Simulation summary

When the reaction N-H* + HfCp2Me2 → N-Hf(C5H5)2Me* + CH4 (HfCp2Me2 = bis(cyclopentadienyl)dimethylhafnium) at a full inhibitor layer of acetic acid (bound by AcOH + NH2* → C2H3O2* + NH3; 4.3 per nm²), less one molecule per cell, on amorphous Si3N4 with 4.3 NH2 and 4.3 NH per nm² (1.16 nm² cell, gas at 10 Pa) is calculated with transition-state theory on r²SCAN+rVV10 (remark: not checked against measurements; its edge-sharing tetrahedra may be unusually reactive; one patch of a glass that a learned potential made; the slab has a lower form; with estimated vibrations), the base-10 logarithm of the per-site net rate in s⁻¹ at 150 °C, assuming no competing reactions is -11.7, the base-10 logarithm of the per-site net rate in s⁻¹ at 250 °C, assuming no competing reactions is -10.1 and the base-10 logarithm of the per-site net rate in s⁻¹ at 350 °C, assuming no competing reactions is -9.0. When the reaction HfCp(NMe2)3 → C11H22HfN3* + H* (by C-H scission; HfCp(NMe2)3 = (cyclopentadienyl)tris(dimethylamido)hafnium) at a full inhibitor layer of acetylacetone (enol) (bound by Hacac → C5H7O2* + ½ H2; 2.7 per nm²) on Cu (111), bare (1.48 nm² cell) is calculated with r²SCAN+rVV10 (remark: the inhibitors move aside, over an unknown barrier), the Bader partial charge on the reacting Cu atom in the transition-state structure is 0.06 e, the Bader partial charge on the reacting C atom in the transition-state structure is 0.53 e and the Bader partial charge on the reacting H atom in the transition-state structure is -0.27 e. We ran r²SCAN on Y-substituted wurtzite GaN (16.7% cation-site substitution) ((0001) film at 0% biaxial strain, one quasi-random Ga40Y8N48 cell, uniform polarization reversal through the layered hexagonal structure) and found that its c-axis spontaneous polarization, half the polarization change on switching is 120.1 μC cm⁻². We ran transition-state theory on r²SCAN+rVV10 on the reaction AlMe2(OiPr) → AlMe(OiPr)* + Me* (AlMe2(OiPr) = isopropoxodimethylaluminium) at a full inhibitor layer of (dimethylamino)trimethylsilane (bound by SiMe3(NMe2) → SiC5H14N* + ½ H2; 1.9 per nm²), less one molecule per cell, on bare Ru(0001) (1.57 nm² cell, gas at 10 Pa) (remark: not checked against measurements; an unconfirmed saddle; with estimated vibrations) and found that its base-10 logarithm of the reverse rate coefficient in s⁻¹ at 250 °C is 9.1 and its log10 of the reactive sticking coefficient at 250 °C is 0.0. When perovskite SrTiO3:Ba (3 Ba_Sr per 4 f.u.) (lowest arrangement found, (001) film clamped to the lattice of SrMoO3, space group Pm, pseudocubic axes a ≤ b, single domain at 0 K and fixed strain) is calculated with LDA (remark: the same calculation in r2SCAN+rVV10 missed its lab check; functionals disagree over twofold along one direction; for one orientation of the dopants; the cell is polar, so this may be a frozen ferroelectric's response; omits the quantum motion that keeps real SrTiO3 non-polar), the mean zero-frequency dielectric permittivity ε(0) is 146, the out-of-plane ε(0) is 105, the static relative permittivity along the a axis is 167, the static dielectric constant along b is 167 and the zero-frequency relative permittivity for E ∥ c is 105. When the reaction O-H* + Mo(PhEt)2 → O-Mo(PhEt)(PhEt·H)* (Mo(PhEt)2 = bis(ethylbenzene)molybdenum) at a full inhibitor layer of bis(dimethylamino)dimethylsilane (bound by SiMe2(NMe2)2 + H* → SiC4H12N* + C2H7N; 1.8 per nm²), less one molecule per cell, on a-Al2O3 slab with 7.2 surface OH per nm² (1.11 nm² cell) is calculated with rev-vdW-DF2//r²SCAN+rVV10 (remark: not checked against measurements; an unconfirmed saddle; crowded by its periodic images; one patch of a glass that a learned potential made; the slab has a lower form), the activation barrier relative to the adsorbed state is 1.63 eV. When a Ga atom (bonded to 5 O at 1.88 to 2.09 Å) in amorphous In-Ga-Zn-O (In:Ga:Zn = 3:1:2) (defect-free, quenched sample 1) is calculated with r²SCAN (remark: such values missed their lab check; a learned potential made the glass), the ⁷¹Ga QCC (C_Q) is -18.5 MHz and the EFG asymmetry parameter η is 0.18. We ran optB88-vdW//rev-vdW-DF2 on the reaction (EtCp)* → cyclo[C(CHCH3)CHCHCHCH]* + H* on Al/Ni-terminated NiAl(110) (remark: the same calculation in rev-vdW-DF2 missed its lab check) and found that its ETS − EIS, with the adsorbed reactant as initial state is 0.84 eV. We ran HISS + transition-state theory with a kT/h prefactor on a Si dangling bond (backed by three Si, a centre of the Pb family) near the interface of Si(001)/Si2N2O interface (0.8 Å into the Si from interface 1, total charge 0, reaction: Si• + H2 → Si-H + H) (remark: one path at one site in one model; the released atom ends up bonded, not free; an end point may not be fully relaxed; the same calculation in HSE06 missed its lab check) and found that its base-10 logarithm of the zero-point-corrected forward rate in s⁻¹ at 125 °C is 2.9 and its base-10 logarithm of the zero-point-corrected forward rate in s⁻¹ at 400 °C is 7.2. When a Pt interstitial in aluminium nitride (in the lowest form on its migration path) is calculated with GGA-PBEsol (remark: not checked against measurements), the defect relaxation volume for q = 0 is 19.1 Å3. When the gas-phase ion-pair formation e⁻ + InMe(NH2)2 → In(NH2)2⁺ + CH3⁻ + e⁻ is calculated with r²SCAN-D4//ωB97X-D3(BJ) (remark: not checked against measurements), the thermochemical reaction threshold ΔE(0 K) is 9.31 eV. When CH3C adsorbed on Rh(111) (1.01 nm² cell) is calculated with rev-vdW-DF2, the mean energy of formation per adsorbate from CH4(g) and H2(g) at 8.9 per nm² is 1.21 eV and the mean energy of formation per adsorbate from CH4(g) and H2(g) at 9.9 per nm² is 1.41 eV. When the reaction Hf(NMe2)2* + F* + Ga(NMe2)3(g) → Hf(NMe2)3* + GaF(NMe2)2(g) at a top Hf atom (originally bonded to 6 F) on HfF4 (100) surface (1.52 nm² cell) is calculated with rev-vdW-DF2//r²SCAN+rVV10 (remark: not checked against measurements; a state may be metastable), the reaction energy of the ligand's uptake is 1.36 eV. We ran transition-state theory on rev-vdW-DF2//r²SCAN+rVV10 on the reaction O-H* + MoO2Br2 → O-MoO2Br* + HBr at a full inhibitor layer of acetic acid (bound by AcOH + OH* → C2H3O2* + H2O; 3.4 per nm²) on a-SiO2 slab with 4.1 surface OH per nm² (1.45 nm² cell, gas at 10 Pa) (remark: not checked against measurements; one patch of a glass that a learned potential made; the slab has a lower form; with estimated vibrations) and found that its Arrhenius activation energy Ea with the adsorbed state as initial state, T = 400 °C is 1.49 eV, its log10 of the rate constant from the adsorbed state in s⁻¹ at 400 °C is 2.1, its base-10 logarithm of the reverse rate coefficient in s⁻¹ at 400 °C is 4.7, its Arrhenius activation energy for desorption of the gaseous product at 400 °C is 0.23 eV, its decadic logarithm of the rate constant for release of the gaseous product from the surface in s⁻¹ at 400 °C is 13.0 and its log10 of the reactive sticking coefficient at 400 °C is -11.0. When the aqueous cleavage of the Si-C bond of Si(OSiH3)3-CH3 (a cluster model of a low-k organosilicate) by OH⁻ (3 further explicit waters, etchant at 1 mol/L, associative path) is calculated with ωB97M-V/SMD//B3LYP-D4 (remark: this method missed its lab check; B3LYP-D4 and ωB97M-V disagree, so the saddle may be misplaced), the Δ‡G at 25 °C (greatest increase from the reactants or any preceding local minimum) is 133.7 kJ mol⁻¹, the common logarithm of the transition-state theory (TST) rate per bond per second in 1 molar etchant at 25 °C is -10.6 and the base-10 logarithm of the second-order rate constant per bond in L/(mol·s) from the Eyring equation at 25 °C and infinite dilution is -10.6. When the Na–As pair (neutral atoms, isolated) (lowest electronic state found) is calculated with scalar-relativistic r²SCAN, the relative energy E_rel of the second-lowest vs. the lowest electronic configuration found at 0.6 Å is 0.17 eV, the relative energy E_rel of the second-lowest vs. the lowest electronic configuration found at 1.1 Å is 1 eV, the relative energy E_rel of the second-lowest vs. the lowest electronic configuration found at 1.2 Å is 0.96 eV, the relative energy E_rel of the second-lowest vs. the lowest electronic configuration found at 1.3 Å is 0.85 eV, the relative energy E_rel of the second-lowest vs. the lowest electronic configuration found at 1.4 Å is 0.65 eV and the relative energy E_rel of the second-lowest vs. the lowest electronic configuration found at 1.5 Å is 0.34 eV. When the reactant complex of the gas-phase reaction HfCp2Cl2 + Si(NH2)3 → HfCp2Cl + SiCl(NH2)3 (doublet; second reactant: a molecular model of a K centre, which is a threefold Si with an unpaired electron; surface modeled: silicon nitride) is calculated with r²SCAN-D4//ωB97X-D3(BJ) (remark: not checked against measurements; strong spin-orbit coupling is left out), the H − H(separated reactants) at 298 K is -20.5 kJ mol⁻¹. When one He atom in TiO2 in non-crystalline form (at one cell's bottleneck, in a ring of 5 Ti and 5 O atoms, centred 1.63 Å from the nearest atom of the undisturbed glass, closest contact He to O 2.17 Å) is calculated with r²SCAN on r²SCAN+rVV10 geometries (remark: not checked against measurements; a learned potential made the glass; bonds of the glass change), the permeation activation energy EP (maximum along the most favorable pathway through the glass, measured from the free gas) is 0.99 eV and the migration barrier from the lowest-energy site to the highest saddle point on the most favorable path through the glass is 0.91 eV. We ran r²SCAN-D4/SMD//B3LYP-D4 with no outer waters on the aqueous complexation reaction [Fe(H2O)6]³⁺ + C3H6NO2⁻ = [Fe(C3H7NO2)(OH)(H2O)4]²⁺ + H2O (ligand, in any protonation state: L-alaninate) (remark: the same calculation in ωB97M-V/SMD missed its lab check; the method's mean absolute error on like measurements is 8.8 log units) and found that its log10 of the complex formation constant at 25 °C is 26.6. We ran ωB97M-V//ωB97X-D3(BJ) on gaseous NBr3 (name: nitrogen tribromide) and found that its N 2p contribution to the orbital occupied by the extra electron at the optimized anion geometry is 69 %, its Br 4p contribution to the orbital occupied by the extra electron at the optimized anion geometry is 29 % and its r_rms of the extra electron's orbital in the relaxed anion is 1.6 Å. We ran r²SCAN on a regular C-C bond near the interface of SiO2 on the polar faces of 4H-SiC (model 4) (1.1 Å into the 4H-SiC from interface 1, the Si face, (0001), of 4H-SiC against SiO2, total charge 0, reaction: C-C + HCl → C-Cl + H-C) (remark: one path at one site in one model; the end is hardly a minimum; not checked against measurements) and found that its EFS relative to neutral site + HCl(g) is 5.30 eV. We ran rev-vdW-DF2 on adsorbed Al(CH3)Cl on W(110) (remark: a bond is so stretched that an adsorbate may be little more than its pieces; some starts fell apart, so it may be short-lived) and found that its minimum bond length from adsorbed-species aluminum to surface tungsten is 2.61 Å, its minimum bond length from adsorbed-species chlorine to surface tungsten is 2.55 Å, its adsorbate Al–C bond length is 1.96 Å and its adsorbate C–H bond length is 1.10 Å. When the gas-phase reaction Co(acac)(C4H6) → Co(acac) + butadiene (C4H6: butadiene, acac: acetylacetonato) is calculated with ωB97M-V//PBE0-D3(BJ) (remark: not checked against measurements; unsure, as CCSD(T) disagrees; spin-contaminated; a ground state's spin is unsure), the reaction enthalpy for bond cleavage at 298 K is 187.9 kJ mol⁻¹, the ΔG_rxn at 298 K and 1 bar is 132 kJ mol⁻¹, the ΔG_rxn at 500 K and 1 bar is 93 kJ mol⁻¹ and the ΔG_rxn at 700 K and 1 bar is 55 kJ mol⁻¹. We ran r²SCAN-D4//ωB97X-D3(BJ) on gaseous CoOCl⁺ (quartet, cation of: chlorooxocobalt) (remark: the doublet is spin-contaminated, so the true gap may differ much; a ground state's spin is unsure) and found that its electronic energy difference E(doublet) − E(quartet) is 0.98 eV.